First-principles data

crystal  space group  case  theory  remark  result
Mo self-diffusion along the Σ19 (116)[1-10] symmetric tilt grain boundary in bcc Mo  -  -  RPBE  the same calculation in r2SCAN missed its lab check  activation energy Q for diffusion parallel to [1-10], incl. any defect formation 1.09 eV
clean (111) facet of Cu  -  dicarbonyl(cyclopentadienyl)(ethyl)ruthenium adsorbed, surface cell area 0.88 nm²  r²SCAN+rVV10  -  change in the cell's dipole moment on adsorption (positive if its positive end points outward) 0.34 e Å; work function change ΔΦ on adsorption -0.69 eV; shift in the adsorption energy due to zero-point vibrations -0.04 eV; ΔS_ads^harm at 250 °C, 1 bar -178 J/(mol K)
gas-phase electron-impact dissociative ionization Mo(O2CH)3 + e⁻ → O2CH⁺ (rearranged) + Mo(O2CH)2 + 2e⁻  -  -  ωB97M-V//ωB97X-D3(BJ)  not checked against measurements  thermochemical onset at 0 K 11.67 eV
H-terminated Si(001)-(2×1) stepped surface whose SB step edges are not rebonded  -  reaction Cl(g) + H* → HCl(g) (abstraction by a radical) at a surface Si atom at a step's edge, 4.73 nm² supercell  HSE06-D3(BJ)//r²SCAN+rVV10 with a ωB97M-V cluster correction  r2SCAN+rVV10 missed its lab check on barriers; a barrierless path may exist; other bonds change too  apparent activation energy (TS relative to the separated reactants) -0.54 eV; activation energy of the reverse reaction starting from the adsorbed products 0.65 eV
freestanding ZrO2 membrane with (100) faces and 6 cation layers, derived from the monoclinic P21/c polymorph  -  each surface carrying 2 added NH3 per 28 Å²  r²SCAN+rVV10  not checked against measurements  percentage change from bulk in the separation of cation layers 1 and 2 (labelled from the surface inwards, mean of upper and lower faces) -1.4 %; percentage change from bulk in the separation of cation layers 2 and 3 (labelled from the surface inwards, mean of upper and lower faces) 0.2 %; percentage change from bulk in the separation of cation layers 3 and 4 (labelled from the surface inwards, mean of upper and lower faces) -0.3 %
tetragonal (P4mm) PbTiO3(001) sandwiched between short-circuited Pt(001) electrodes  -  17 cation planes thick, ending in PbO, fcc Pt strained to fit the film, abrupt single-domain model, with La in place of all the outermost cations at its top interface, polarized toward the top interface  TASK on r²SCAN+rVV10 geometries  the same calculation in HSE06 missed its lab check; carriers spilled into the film in r2SCAN+rVV10, so barriers and fields reflect a pinned band edge, not the interface  electron SBH at the interface on the tail side of the polarization vector 1.34 eV; electron SBH at the interface on the head side of the polarization vector -0.44 eV; hole Schottky barrier height with polarization pointing away from the interface 1.13 eV; hole barrier Φ_h at the interface with positive bound polarization charge 2.91 eV
am-SiO2 with a surface OH concentration of 4.1 per nm²  -  Hf atom (in C16H41HfN4; bonded to 4 N, and to O of the surface) of reacted Hf(NEt2)4 (turned into C16H41HfN4 (with H from the slab, on O)), adsorbed at a surface density of 0.34 × 10¹⁴ per cm²  HSE06 ΔSCF on r²SCAN+rVV10 geometries  not checked against measurements; one small patch, and a learned potential made the glass; the surface is metastable, as it has a lower form; other products may be lower; less sure for a transition metal in a compound  core-level Hf 4f7/2 binding-energy shift (relative to Hf bonded to 4 N in gaseous Hf(NEt2)4) 0.58 eV
amorphous indium gallium zinc oxide with an atomic ratio of In:Ga:Zn = 4:2:3  -  In atom (bonded to 5 O; 3.63 Å from the defect) at interstitial H (charge +1; as a hydroxyl; nearest metals Zn at 2.4 Å, Zn at 2.5 Å, Zn at 2.6 Å, In at 2.8 Å and In at 3.6 Å)  LAK on r²SCAN geometries  such values missed their lab check, which had only other elements; a learned potential made the glass; includes a lasting rearrangement of the glass  ¹¹⁵In NQCC (C_Q) -126 MHz
La5Ni2Al3  Cmcm  r2SCAN-optimized geometry with lattice parameters b < c < a  r²SCAN+SOC  -  G/A (ballistic) across (111) 0.247 ×10¹⁵ S/m²
wurtzite GaN  P63mc  interstitial O, net spin 1 μB at charge +1 and 0 μB at charge 0  HSE06 hybrid DFT  the same atoms are lower as another defect; other motions may carry the capture; such barriers missed their lab check, and real ones can be far lower  ΔE_b for e⁻ capture (Marcus), initial charge state +1 0.20 eV
a-SiCN:H (39 at.% H, Si36N22C28H54)  -  reaction Si-CH3 + NH3 → Si-NH2 + CH4 of one molecule with one Si-CH3 bond, scission of a representative 1.87 Å bond, with 2 N and 2 C around the attacked silicon and 3 H and 1 Si around the leaving carbon, whose other bonds lie 107°, 111° and 115° from it  r²SCAN+rVV10  this method missed its lab check on reaction energies; the glass is a bond-switching model  reaction Gibbs energy including by-product desorption to the gas phase at 25 °C and 1 bar of each gas -0.71 eV; reaction Gibbs energy including by-product desorption to the gas phase at 400 °C and 1 bar of each gas -0.68 eV; reaction Gibbs energy including by-product desorption to the gas phase at 900 °C and 1 bar of each gas -0.64 eV
Rh(hfac)(CO) adsorbed on Rh(211)  -  hfac: hexafluoroacetylacetonate  rev-vdW-DF2  this method missed its lab check  ΔE_form, energy zero set by solid Rh and CH4, H2O, HF and H2 gases 9.13 eV
normal O site near the interface of an amorphous HfO2 film on amorphous In2O3  -  4.2 Å into the amorphous In2O3 from interface 2, total charge +1, reaction: O-H → H on another O, sought towards the channel's middle  r2SCAN meta-GGA  one path at one site in one model; an end point may not be fully relaxed; may include a change elsewhere in the stack; the reactants have a lower arrangement; not checked against measurements  activation energy of the forward reaction 0.50 eV
Pd2Si (palladium silicide)  P-62m  self-supporting film (orientation (10-10), thickness 1.12 nm), 14 atomic planes, Pd termination top and bottom, bulk-truncated d_12(Pd–Si) = 0.34 Å, 300 K, I ∥ [1-210]  PBEsol on rescaled r²SCAN geometries  not checked against measurements  Sharvin conductance per unit width 4.73 G₀/nm; ballistic conductance per unit area 0.328 ×10¹⁵ S/m²; ballistic conductance per area normalized to the bulk value 0.931; relative conductivity σ/σ_bulk (constant-τ approximation, same τ for both) 0.663
Cu self-diffusion along the coincidence interface of Cu(111) with N-terminated wurtzite AlN(000-1)  -  13:9 coincidence cell, rotation angle 13.9°, AlN strained by -2.2% and -2.2%  RPBE  the same calculation in r2SCAN missed its lab check; an idealized interface  activation energy Q for diffusion parallel to [-101], incl. any defect formation 0.55 eV; activation energy Q for diffusion parallel to [1-21], incl. any defect formation 0.55 eV; minimum activation energy over directions, referenced to bulk diffusion -1.14 eV
TiTaN2  I4_1/amd  vacancy-mediated Ru diffusion, alloy with ordered site occupancy, diffusing atom at a N lattice site, forming a pair with a missing N atom  r2SCAN meta-GGA  -  ruthenium Bader net charge in the minimum-energy state -1.52 e; μ(Ru) in the lowest-energy state 0.0 μ_B; ΔV_rel (ground state) 12.3 Å3; minimum Ru-Ti distance in the ground state 2.17 Å; minimum Ru-Ta distance in the ground state 2.44 Å
Si substituting for Ti at the asymmetric 82° grain boundary (-1 3 -2)/(-1 0 1) in C54 TiSi2  -  lowest arrangement found, 2.48 antisite atoms per nm², with a the shortest axis and c the longest  LAK + Landauer transport  the same calculation in r2SCAN missed its lab check on pure metals' clean boundaries; includes any change in the boundary's own structure  solute-induced increase in specific grain boundary resistance 0.22 fΩ m²
interstitial carbon impurity at the 104° asymmetrical (2 -3 5)/(-1 0 -1) boundary in NiSi (MnP prototype)  -  MLIP stability rank 18/147 (rank 1 most stable), solute coverage 0.79 atoms/nm²  LAK + Landauer transport  the same calculation in r2SCAN missed its lab check on pure metals' clean boundaries; may depend on the cell's size; may not be converged  solute-induced increase in specific grain boundary resistance 0.11 fΩ m²; area-normalized resistance 2.12 fΩ m²; electron reflection coefficient R (mean), (2 -3 5) side incidence 54.1 %; electron reflection coefficient R (mean), (-1 0 -1) side incidence 57.3 %; ballistic Landauer conductance per unit area 0.2634 ×10¹⁵ S/m²
an isolated pair of neutral Cd and I atoms  -  lowest electronic state found, relative to the separate atoms  scalar-relativistic ωB97M-V  not checked against measurements  pair interaction energy at an interatomic distance of 2.4 Å -0.878 eV; pair interaction energy at an interatomic distance of 2.6 Å -1.244 eV
L21 ScPt2In  -  r2SCAN-relaxed structure  LAK + Boltzmann transport with a constant mean free path  the same calculation in r2SCAN missed its lab check; the lattice has imaginary phonons at 295 K in one or more functionals  apparent carrier conc. n_Hall at 295 K (from magnitude of avg. R_H) 20.5 ×10²² cm⁻³; Hall mobility μ_H at 295 K per nanometer of mean free path 0.319 cm²/(V s)
monoclinic hafnia  -  Hf vacancy, charge state -4  r2SCAN meta-GGA  a lower structure may have been missed; this charge state may not be the stable one  distance from the vacancy to the nearest O atom 2.13 Å; d(vacancy–O) for the 2nd nearest O 2.17 Å; radial distance r from the vacancy centre (3rd nearest O atom) 2.33 Å; vacancy–O distance (4th nearest O atom) 2.37 Å; vacancy–O distance (5th nearest O atom) 2.42 Å; vacancy–O distance (6th nearest O atom) 2.45 Å
Ag  Fm-3m  Ru on Ag's site at the top of the slip by 1/6[11-2] on (111)  r2SCAN meta-GGA  not checked against measurements  segregation energy at the site closest to the fault plane (negative = bound) 0.075 eV; ΔE_seg (most favorable site near the fault, negative = segregation favored) 0.000 eV; change in fault energy per 1% of sites, estimated for a dilute random solid solution 3.4 mJ/m²
SiC (silicon carbide)  P6_3mc  Tl_Si at a single Shockley stacking fault (1SSF) of type (3,1) on (0001), 4H polytype, Zhdanov stacking sequence running towards the silicon face, in the -1 charge state  r²SCAN (VASP)  -  Bader charge of Tl at the site nearest the fault plane 0.8 e; minimum Tl–C separation for the site nearest the fault plane 2.160 Å; off-site shift Δr(Tl) at the site closest to the fault 0.01 Å; thallium Bader net charge away from the fault (bulk-like site) 0.8 e; minimum Tl–C distance far from the fault plane 2.163 Å; Tl off-site displacement (far from the fault plane) 0.01 Å
polar o-Hf0.5Zr0.5O2 with 6.25% of the cations replaced by Ga and 1.56% of the O sites left vacant as compensation  -  0 GPa, Hf15Zr15Ga2O63 quasirandom supercell, single configuration  HSE06 on r²SCAN+rVV10 geometries  not checked against measurements  computed bandgap (counting any defect levels) 5.14 eV
slab model of the tetragonal Hf0.5Zr0.5O2 (101) surface (P42/nmc, free-standing, 5 cation layers)  -  clean film at a biaxial strain of -3%, Hf planes alternating with Zr planes, indexed to a 3.6 × 3.6 × 5.2 Å bulk cell  LDA on r²SCAN+rVV10 geometries  not checked against measurements  surface energy (mean of both faces, relative to the equally strained crystal) 1.16 J/m2; excess energy over the strain-free bulk monoclinic polymorph (P21/c) 427.0 meV per cation; parent-crystal energy at the film's strain, referenced to the bulk monoclinic P21/c phase at zero strain 119.7 meV per cation; vacuum level difference between the polar faces (positive minus negative) -0.52 eV
In3AlAs4  P-43m  Hf at the Al position (Hf(Al)), chemically ordered alloy  DD-RSH-CAM + a hydrogenic model with r²SCAN's band mass  spin-orbit coupling matters here, and is left out; less sure for a partly filled d or f shell; this method missed its lab check  donor level (+/0) above E_v 1.15 eV; donor level (+/0) below E_c 0.00 eV
4H-SiC (P63mc) doped with aluminum to 1.3×10²¹ cm⁻³ (2.78% of the carbon sites)  -  charge-neutral periodic doping, quasicubic site bonded to 4 silicon atoms, cell fixed to the undoped r2SCAN lattice, dopant site symmetry 3m, no spin-orbit interaction  TASK on r²SCAN geometries  not checked against measurements; another form is close in energy, and other methods may prefer it  Al contribution to the conduction band minimum 1.5 %; minority-spin CBM minus majority-spin CBM 0.034 eV
HfF4(100)  -  reaction Hf* + 4 F* + 2 NH3(g) → Hf vacancy + HfF4(NH3)2(g) at a top Hf atom (originally bonded to 6 F), 1.52 nm² cell  rev-vdW-DF2//r²SCAN+rVV10  not checked against measurements  energy of the overall reaction per atom removed 0.91 eV
wurtzite AlN  -  (0001) film at +3% biaxial strain, lowest unconstrained path found for polarization reversal in 48 formula units  DFT (PBEsol)  not checked against measurements  ferroelectric switching energy barrier 78.1 meV per formula unit
Rb–Lu pair (neutral atoms, isolated)  -  lowest-energy state found, with respect to the isolated atoms  scalar-relativistic CCSD(T)  not checked against measurements  pair interaction energy at an interatomic distance of 2.8 Å 0.677 eV; pair interaction energy at an interatomic distance of 3 Å 0.370 eV; pair interaction energy at an interatomic distance of 3.25 Å 0.114 eV
alpha-titanium tribromide  -  -  rev-vdW-DF2  has imaginary modes; open d shells are described poorly without a U  maximum phonon frequency without non-analytical term correction (NAC) 291 1/cm; E_ZPE 0.023 eV/atom; lattice vibrational entropy at T = 298 K per mol of formula units 168.7 J/(mol K)
zinc-blende indium arsenide  -  Be at the In position (Be(In)), charge state -1, free-carrier scattering neglected, defect concentration 1 × 10²⁰ cm⁻³  r²SCAN + T-matrix and Boltzmann transport  this method missed its lab check on dopants that give free carriers; the defect's scattering is probably a little low; the host's gap nearly or wholly closes in this functional  lattice thermal conductivity suppression (1 − κ_L/κ_L,0) at 300 K 31 %; 1/κ_defective − 1/κ_pristine at 300 K 19 m K/kW